Simulation summary

[GGA-PBE] Ga3PAsSb (P3m1), (11-20) surface plane, 8.1 Å film: electron affinity = 3.85 eV
[GGA-PBEsol] In3Al2NAs4 (R3m), (010) surface plane, 4.0 Å film: electron affinity = 3.78 eV
[HSE06@PBE] ordered Cd0.5Zn0.5Te (Cm), (010) surface plane, 11.1 Å film: electron affinity = 3.50 eV
[GGA-PBE] Ge4H, nanosheet, with Br for the outermost H: electron affinity = 5.17 eV